DFT results

Within r2SCAN+U, Ga2Fe2Ca3O10 (space group Pc) is found to have a ΔEf of -2.26 eV atom⁻¹. Al2Ru3Nb (space group P4/mmm) was studied in r²SCAN, where its plasma frequency ωp equals 4.69 eV, its RMS Fermi velocity equals 6.02 ×10⁵ m/s, its ρ0λ product equals 14.4 ×10⁻¹⁶ Ω m², its plasma frequency along the direction where it is lowest equals 4.57 eV, its largest principal value of ωp equals 4.75 eV and its ρλ along the most favorable axis equals 13.3 ×10⁻¹⁶ Ω m². VHgO3 (space group P-1) was studied in r2SCAN+rVV10, where its zz component of the V electric-field-gradient tensor in its principal axis system equals -2.02 ×10²¹ V/m², its EFG asymmetry parameter η at the V site equals 0.40, its magnitude of CQ(V) equals 2.54 MHz and its highest pure quadrupole resonance frequency of vanadium equals 0.535 MHz. Within r2SCAN+rVV10, In2BaAs2 (space group P21/m) is found to have a Bader partial charge averaged over Ba sites of 1.35 e, a Bader partial charge averaged over In sites of 0.50 e and a Bader partial charge averaged over As sites of -1.18 e. Cr2As (space group P4/nmm) was studied in r²SCAN, where its bulk elastic modulus equals 83 GPa. Within r2SCAN+rVV10 shifted to the HSE06 gap, C10H4O4Pb (space group P-1) is found to have a n∞ of 1.92, an electronic contribution to the dielectric constant of 3.68, an index of refraction n for 589 nm light of 1.99, a birefringence Δn at long wavelengths of 0.482, a birefringence at 589 nm of 0.550 and an Abbe number of 17. Within r²SCAN, Al2Y3La (space group Pmc21) is found to have a lanthanum 5d occupation number per atom of 2.5, an occupied La 5d band centre relative to EF of -1.34 eV, a lanthanum 4f occupation number per atom of 0.1, an occupied La 4f band centre relative to EF of -0.82 eV, an yttrium 4d occupation number per atom of 2.0 and an occupied Y 4d band centre relative to EF of -1.39 eV. Li7CrN4 (space group P42/nmc) was studied in r²SCAN, where its chromium 3d occupation number per atom equals 4.3, its band center ε_3d − E_VBM of occupied Cr states equals -4.65 eV, its nitrogen 2p occupation number per atom equals 4.6 and its band center ε_2p − E_VBM of occupied N states equals -3.93 eV. Sr2Rh3IrGe4 (space group P-4m2) was studied in r²SCAN, where its Bader partial charge averaged over Sr sites equals 1.41 e, its Bader partial charge averaged over Rh sites equals -0.58 e, its Bader partial charge averaged over Ir sites equals -0.91 e and its Bader partial charge averaged over Ge sites equals -0.04 e. SnAgTi (space group P63/mmc) was studied in r²SCAN, where its Ti-3d N(EF) per eV per Ti atom equals 1.07, its Ag-4d N(EF) per eV per Ag atom equals 0.051, its Sn-5s N(EF) per eV per Sn atom equals 0.009 and its Sn-5p N(EF) per eV per Sn atom equals 0.13. Within r2SCAN+rVV10, MnMgRbTe3 (space group P21/m) is found to have a net magnetic moment μ of 0.00 μ_B/atom. Within r2SCAN+rVV10, NaBr·H2O (space group Pmma) is found to have a ΔEf of -1.35 eV atom⁻¹.